Pt9Ag5Au (Cm) / DFT (PBEsol) / mass per unit volume: 17.78 g/cc / avg. NN distance r_NN: 2.766 Å / a: 4.796 Å / b-axis length: 8.305 Å / c lattice constant: 11.80 Å / ∠(a, c) of the conventional cell: 97.93 °
Cd₃ZnMg₂SeSTe₄ (Cm) / r2SCAN meta-GGA / mass per unit volume: 4.876 g/cc / avg. NN distance r_NN: 2.631 Å / a: 19.09 Å / b-axis length: 4.431 Å / c lattice constant: 8.881 Å / ∠(a, c) of the conventional cell: 103.4 °
Fe₄EuCaSi₄ (Cmmm) / DFT (PBEsol) / mass per unit volume: 5.857 g/cc / avg. NN distance r_NN: 2.417 Å / a: 5.526 Å / b-axis length: 9.801 Å / c lattice constant: 5.524 Å / mean nearest-neighbour (NN) distance of calcium for a coordination number of 16: 3.094 Å
In₃ScGa₂N₆ (P1) / HSE06 hybrid DFT / mass per unit volume: 6.124 g/cc / avg. NN distance r_NN: 2.016 Å / a: 5.887 Å / b-axis length: 5.887 Å / c lattice constant: 5.891 Å / mean nearest-neighbour (NN) distance of indium for a coordination number of 4: 2.151 Å
ordered Zr₂.₅Ti₀.₅GaC (Amm2) / r2SCAN meta-GGA / mass per unit volume: 6.426 g/cc / avg. NN distance r_NN: 2.367 Å / a: 8.803 Å / b-axis length: 3.383 Å / c lattice constant: 11.58 Å / mean nearest-neighbour (NN) distance of titanium for a coordination number of 2: 2.191 Å
Co₄Fe₅Si₃ (Imm2) / DFT (PBEsol) / mass per unit volume: 7.795 g/cc / avg. NN distance r_NN: 2.393 Å / a: 3.919 Å / b-axis length: 11.76 Å / c lattice constant: 5.541 Å / mean nearest-neighbour (NN) distance of iron for a coordination number of 8: 2.398 Å
GaPdSr (P6̄2m) / r2SCAN meta-GGA / mass per unit volume: 6.572 g/cc / avg. NN distance r_NN: 2.880 Å / mean nearest-neighbour (NN) distance of gallium for a coordination number of 6: 2.849 Å
Al₂NiRu₄Ge₃ (Cm) / r2SCAN meta-GGA / mass per unit volume: 9.256 g/cc / avg. NN distance r_NN: 2.521 Å / a: 12.62 Å / b-axis length: 4.193 Å / c lattice constant: 5.198 Å / ∠(a, c) of the conventional cell: 106.5 °
Sr₆TeSe₂I₆ (C2/m) / HSE06+D3 / mass per unit volume: 4.280 g/cc / avg. NN distance r_NN: 3.216 Å / a: 8.037 Å / b-axis length: 13.91 Å / c lattice constant: 11.24 Å / ∠(a, c) of the conventional cell: 103.8 °
RhCo₃Y₂ (R3̄m) / DFT (PBEsol) (remark: not the ground state) / mass per unit volume: 8.305 g/cc / avg. NN distance r_NN: 2.639 Å / a: 4.944 Å / c lattice constant: 12.96 Å / mean nearest-neighbour (NN) distance of cobalt for a coordination number of 6: 2.511 Å
Pb6Sn2TeS3Se4 (Cm) / r2SCAN meta-GGA / mass per unit volume: 7.256 g/cc / avg. NN distance r_NN: 2.902 Å / a: 28.25 Å / b-axis length: 4.313 Å / c lattice constant: 7.617 Å / ∠(a, c) of the conventional cell: 94.92 °
La2Pd2Pt2AgGa3 (I212121) / DFT (PBEsol) / mass per unit volume: 10.32 g/cc / avg. NN distance r_NN: 2.653 Å / mean nearest-neighbour (NN) distance of palladium for a coordination number of 4: 2.570 Å / mean nearest-neighbour (NN) distance of platinum for a coordination number of 4: 2.574 Å